Calculated properties

## NaGaAs (C2/m, No. 12)
HSE06 results
unit-cell edge length a: 9.765 Å
b-axis lattice constant: 4.010 Å
c: 7.281 Å
density ρ: 3.962 g/cm3
mean NN distance: 2.661 Å
lattice angle β of the conventional cell: 99.69 °

## LuGaB2O6 (R-3, No. 148), substitutional nitrogen on the oxygen site (NO), doped with 8.33% nitrogen
HSE06 results
unit-cell edge length a: 4.755 Å
c: 15.44 Å
mean dopant–nearest-neighbour distance: 1.447 Å
relative change in mean atomic volume: 1.279 %

## UCo4B (P6/mmm, No. 191), substitutional tantalum on the uranium site (TaU) (18-fold site), 1/6 substitution
PBEsol results
remark: doubtful
unit-cell edge length a: 4.771 Å
c: 6.843 Å
avg. dopant–NN distance (18 neighbors): 2.751 Å
relative change in mean atomic volume: -1.269 %

## CuAl4 (I4/mmm, No. 139), substitutional germanium on the aluminum site (GeAl) (next to 8 Al and 4 Cu), doped with 25% germanium
r2SCAN results
unit-cell edge length a: 2.833 Å
c: 19.07 Å
avg. dopant–NN distance (12 neighbors): 2.812 Å
relative change in mean atomic volume: 3.585 %